DFT results

At the SOGGA level, a neutral Ge vacancy (9-fold site) in TiNbGe in P-62m (27-atom cell) shows a near-Fermi-level density of states (DOS, window half-width ≈ 0.4 eV) of 0.643 states/eV per atom.
According to N12, a (10-10)-oriented surface of La$_{3}$FeGa$_{3}$Ge$_{2}$ in #189 (6.2 Å film) (remark: doubtful: it includes the strain energy of another functional's geometry) has a surface formation energy of 1.0 J m⁻².
According to LDA, ordered In$_{0.75}$Ga$_{0.25}$As in #38 (remark: doubtful: it includes the strain energy of another functional's geometry) has a formation energy of -0.2 eV per atom.
At the PBEsol level, the (100) surface of Ti6Ni2N in C2/m (15.1 Å film) shows a near-Fermi-level density of states (DOS, window half-width ≈ 0.2 eV) of 1.121 states/eV per atom.
According to r²SCAN+SOC, a (100)-oriented surface of CaScPt$_{2}$Al in #119 (10.4 Å film) has a surface formation energy of 1.2 J m⁻².
According to r2SCAN, Pd$_{3}$CuGa$_{2}$ in #123 has a lattice parameter a of 3.136 angstrom, a c lattice constant of 8.551 angstrom, a density of 10.31 g/cc, a mean nearest-neighbour (NN) spacing of 2.611 angstrom and a closest atom–atom distance of 2.585 angstrom.
According to BLYP, Zn$_\text{Cd}$ (next to 1 Se and 3 Te) in ordered CdSe$_{0.5}$Te$_{0.5}$ in #156 (1 in 16) (remark: doubtful: it includes the strain energy of another functional's geometry) has a ΔE$_{sub}$ of 0.0 eV.
According to PBEsol, SrPd$_{4}$Bi$_{2}$ in #136 (remark: without LO-TO splitting) has an ω$_{max}$(Γ) of 176 cm-1.
According to r²SCAN+D3(BJ)-ATM, ThNCl (thorium nitride chloride) in #129 has a formation energy of -2.5 eV per atom.
At the PBEsol level, Mg$_{4}$Ag$_{4}$BiSb$_{3}$ in #107 shows a volume of 22 Å3/atom.
At the r²SCAN+D3(BJ)+SOC level, the (11-20) surface of InAl3P2Sb2 in P3m1 (6.3 Å film) (remark: doubtful: it includes the strain energy of another functional's geometry) shows a surface formation energy of 0.8 J m⁻².
At the HSE06 level, a (11-20)-oriented surface of Ta$_{2}$W$_{3}$ in #166 (9.0 Å film) (remark: doubtful: it includes the strain energy of another functional's geometry) shows a surface formation energy of 3.4 J m⁻².
According to PBEsol+DMFT, ScNbFeSi2 in C2/m has a largest screened d-shell local moment in the paramagnetic phase of 0.317 μ_B, a max. instantaneous d moment of 1.735 μ_B and a quasi-particle mass in units of the bare band mass of 1.229.
At the r2SCAN level, Si$_\text{P}$ (site 3 of 4) in Ga$_{4}$Al$_{3}$P$_{7}$ in #119 (7.14% Si) shows a lattice parameter a of 3.852 angstrom, a c lattice constant of 38.80 angstrom, a ⟨d⟩ from the doped site to its 4 NNs of 2.423 angstrom and an atomic volume change ΔΩ/Ω$_{0}$ of 0.823 %.
At the HSE06 level, Al$_\text{Pb}$ (site 1 of 3) in ordered PbS$_{0.4}$Te$_{0.6}$ in #166 (1 in 20) shows a calculated largest gap near E$_{F}$ of 0.749 eV and a calculated electronic gap between occupied and empty levels of 0.000 eV.
According to PET-OMAD-S (machine-learned potential), a (010)-oriented surface of Au$_{2}$Ag$_{3}$ in #43 (10.5 Å film) (remark: doubtful: the cells may differ in a second way, such as a distortion that only some of them made, so their differences needn't come from the stated change) has a surface formation energy of 1.0 J m⁻².
According to HSE12s, a (100)-oriented surface of Mg$_{3}$Si$_{2}$ in #96 (5.2 Å film) has a calculated band gap E$_{g}$ of 0.0 eV.
According to rVV10, a sheet of CdBr2 in P63mc (2 layers) has a CBM depth below vacuum of 4.6 eV.
At the r2SCAN level, a (100)-oriented surface of InMnF$_{3}$ in #40 (4.1 Å film) (remark: not the ground state) shows a CBM depth below vacuum of 2.7 eV.
At the optPBE-vdW level, a (110)-oriented surface of AuAlS$_{2}$ in #13 (6.3 Å film) shows a CBM depth below vacuum of 4.4 eV.
At the PBEsol level, Cd$_\text{Sc}$ in ScTe (scandium monotelluride) in #194 (1 in 16) shows a near-Fermi-level density of states (DOS, window half-width ≈ 0.4 eV) of 0.638 states/eV per atom.
At the r²SCAN+rVV10 level, V$_\text{Al}^{×}$ (site 3 of 3) in Sc$_{4}$Al$_{3}$N$_{7}$ in #8 (42-atom cell, from the pure elements) shows an E$_{form}$ of 7.9 eV.
According to r²SCAN-L, Bi$_\text{Ge}$ in SrMgGe in #62 (1 in 8) has a calculated largest gap near E$_{F}$ of 0.296 eV and a calculated electronic gap between occupied and empty levels of 0.000 eV.
According to PBEsol, V$_\text{Sb}^{×}$ (4-fold site) in La$_{2}$Pd$_{4}$AgSb$_{3}$ in #115 (30-atom cell) has a near-Fermi-level density of states (DOS, window half-width ≈ 0.4 eV) of 0.532 states/eV per atom.